Calculated properties

When KBa2BiO5 [Immm] (-1.5% biaxial strain in the (010) plane, other dimensions held) is calculated with LAK, the average electron effective mass is 0.76 m_e.
We ran LMBJ on PbCO3 [Pmmn] and found that its average electron effective mass is 0.94 m_e.
We ran r²SCAN on MgHg3S4 [No. 160] and found that its average electron effective mass is 0.06 m_e.
We ran HSE06+D3 on C28H30O2S2 [No. 2] and found that its average electron effective mass is 2.49 m_e.
We ran PBEsol on Sr3Al2O6 [No. 139] ((100) plane strained biaxially by -2.4%) and found that its average electron effective mass is 0.58 m_e.
When C6Al2Cl10N2S4 [No. 2] (under 1.5 GPa pressure) is calculated with r²SCAN+D3(BJ) (remark: doubtful), the average electron effective mass is 1.86 m_e.
We ran PBEsol on Zn2SnGeN4 [No. 31] ((010) plane strained biaxially by +1.5%) and found that its average electron effective mass is 0.09 m_e.
We ran LMBJ on NaBaTeF [No. 129] (remark: doubtful) and found that its average electron effective mass is 0.72 m_e.
When C12H16HgN2S8 [C2/m] is calculated with HSE06+D3(BJ), the average electron effective mass is 1.43 m_e.
When SrBa3Ti4O12 [No. 38] is calculated with PBEsol, the average electron effective mass is 0.58 m_e.
We ran GLLB-SC on HfZr2Se6 [No. 163] ((0001) plane strained biaxially by +2%) and found that its average electron effective mass is 0.64 m_e.
When CGa4Cl6O [No. 160] is calculated with r²SCAN+rVV10, the average electron effective mass is 1.30 m_e.
We ran LDA on 9R-BaGeO3 [R-3m] and found that its average electron effective mass is 0.34 m_e.
We ran rSCAN on Mn3WO6 [R-3] (-1.5% uniaxial strain along [11-20], other dimensions held) (remark: not the ground state; doubtful) and found that its average electron effective mass is 1.78 m_e.
When Ca6W2N6O [No. 148] (under 6 GPa pressure) is calculated with r²SCAN, the average electron effective mass is 1.45 m_e.
When Cu2ZnSiS2Se2 [No. 42] (under 8 GPa pressure) is calculated with PBEsol, the average electron effective mass is 0.18 m_e.
We ran PBEsol on CaO [Pm-3m] (at 4 GPa) and found that its average electron effective mass is 0.56 m_e. As measured, CaO (phase not stated) at ambient pressure has an electron mass of 0.5 m_e (700 K, Hall mobility).
We ran WC on BaAgAuSiTe3Se [No. 1] and found that its average electron effective mass is 0.40 m_e.
We ran HISS on AlGaP2Te4Se4 [No. 1] (under uniaxial strain of +0.5% in the [100] direction) and found that its average electron effective mass is 0.58 m_e.
When scheelite SrWO4 [No. 88] (sheared by +1.5% between the [001] and [100] axes) is calculated with vdW-DF, the average electron effective mass is 2.55 m_e.
When NaAgF2 [No. 51] is calculated with PBEsol, the average electron effective mass is 0.42 m_e.
We ran PBEsol+D3(BJ) on MgBeCd2Te4 [No. 156] (lattice fixed to that of MgBeZn2Te4) and found that its average electron effective mass is 0.14 m_e.
We ran PBEsol on MgHg2Zn3S6 [No. 8] and found that its average electron effective mass is 0.14 m_e.
When H3PSe4 [No. 8] is calculated with r²SCAN+D3(BJ) (remark: doubtful), the average electron effective mass is 1.18 m_e.
When urea phase IV (CH4N2O) (under 2 GPa pressure) is calculated with HSE06+D3(BJ), the average electron effective mass is 1.83 m_e.
We ran PBEsol on layered LiCrO2 [No. 166] (under uniaxial strain of -1.6% in the [0001] direction) (remark: not the ground state) and found that its average electron effective mass is 1.14 m_e.
We ran HISS on LiSc2BiO6 [R3] (-2.25% biaxial strain in the (0001) plane) (remark: doubtful) and found that its average electron effective mass is 0.83 m_e.
We ran r²SCAN on HgZn3S4 [P3m1] (-1% biaxial strain in the (0001) plane) and found that its average electron effective mass is 0.17 m_e.
When Ba2La2Cu2Se3S3 [Pm] is calculated with PBEsol, the average electron effective mass is 0.60 m_e.
We ran TASK on ZnWN2 [No. 194] and found that its average electron effective mass is 0.47 m_e.
When Cu2Bi2ZrO4SeS [Cmcm] is calculated with PBEsol, the average electron effective mass is 0.22 m_e.
We ran r²SCAN on Ti3Si4C7 [R3m] (+2.4% biaxial strain in the (0001) plane, other dimensions held) (remark: doubtful) and found that its average electron effective mass is 0.85 m_e.